Computed values

| Compound | Symmetry | Method | Remark | Result |
|---|---|---|---|---|
| rhombohedral InLiPCl | R3m, rhombohedral | DFT (LDA) | - | m_e* 0.44 m0 |
| Sb2SSeI2 | Pmn21 | PBEsol+D3(BJ) | doubtful: it includes the strain energy of another functional's geometry | ΔE_f -0.63 eV per atom |